formula	case	theory	remark	result
a-Al2O3 with a surface OH coverage of 7.2 per nm²	1-hexyne adsorbed, in-plane cell area 1.11 nm²	transition-state theory on r²SCAN+rVV10	not checked against measurements; includes a surface proton's move; one patch of a glass that a learned potential made; the slab has a lower form	E_a(molecular desorption, 250 °C) in the Arrhenius rate law 0.75 eV; log10 of the prefactor of molecular desorption in s⁻¹ at 250 °C 17.1; 150 °C rate constant for desorption as the intact molecule, as log10(k/s⁻¹) 8.2; 250 °C rate constant for desorption as the intact molecule, as log10(k/s⁻¹) 9.9; 350 °C rate constant for desorption as the intact molecule, as log10(k/s⁻¹) 11.0; 450 °C rate constant for desorption as the intact molecule, as log10(k/s⁻¹) 11.8
pristine Ru(0001)	bis(ethylcyclopentadienyl)ruthenium adsorbed on a full inhibitor layer of pentanenitrile (bound by BuCN → C5H8N* + ½ H2; 2.5 per nm²), in-plane cell area 1.57 nm²	transition-state theory on r²SCAN+rVV10	not checked against measurements; with estimated vibrations	E_a(molecular desorption, 250 °C) in the Arrhenius rate law 0.84 eV; log10 of the prefactor of molecular desorption in s⁻¹ at 250 °C 18.2; 150 °C rate constant for desorption as the intact molecule, as log10(k/s⁻¹) 8.2; 250 °C rate constant for desorption as the intact molecule, as log10(k/s⁻¹) 10.2; 350 °C rate constant for desorption as the intact molecule, as log10(k/s⁻¹) 11.5